Simulation summary

r²SCAN+rVV10 predicts that NiCu3Ru4P4 (space group P-43m, No. 215) (with the lattice vectors of Ru4NiPd3P4) (remark: doubtful) has a D(E) averaged from about 0.4 eV below to about 0.4 eV above EF of 0.432 states/eV per atom.
DFT (r2SCAN) predicts that AgH3N3C3O3Cl (space group R3m, No. 160) has a static k value of 5.5.
optB88-vdW predicts that AlCo7 (space group Fm-3m, No. 225) has a D(E) averaged from about 0.2 eV below to about 0.2 eV above EF of 1.335 states/eV per atom, a spin polarisation near the Fermi level of -63.55 % and a largest atomic spin magnetic moment of 1.422 μ_B.
HSE06+D3(BJ) predicts that Sn3SSe5 (space group R3, No. 146) has a volume of 24.2 Å³ per atom.
DFT-PBEsol gives dititanium nitride (space group R-3m, No. 166) a (ρλ)_ab of 10.09 10⁻¹⁶ Ω m² and a bulk resistivity × MFP, c direction of 7.422 10⁻¹⁶ Ω m².
OFR2 gives NiLaP (space group I41md, No. 109) a volume of 18.7 Å³ per atom.
DFT (r2SCAN) predicts that Cu3Ni2Mg (space group P6/mmm, No. 191) has a volume of 13.0 Å³ per atom.
GFN1-xTB (tight binding) predicts that B3N2P (space group C222, No. 21) has a wavenumber of the lowest-lying optical phonon at the Brillouin zone centre (negative if imaginary) of 353.5 1/cm.
r²SCAN+SOC predicts that Nb3Ru6InGa2 (space group Immm) has a calculated band gap Eg of 0.00 eV.
PBEsol+DMFT gives FePdOTe (space group P4/nmm, No. 129) (pressure: 1.5 GPa) a largest screened d-shell local moment in the paramagnetic phase of 3.051 μ_B and a maximum equal-time d-shell moment of 3.204 μ_B.
DFT-PBEsol predicts that VCuO3 (space group Cm, No. 8) (remark: doubtful) has a static k value of 9.7.
DFT (r2SCAN) gives YLaCd4 (space group F-43m, No. 216) (with the lattice vectors of Mg4LaY) a wavenumber of the lowest-lying optical phonon at the Brillouin zone centre (negative if imaginary) of 51.35 1/cm.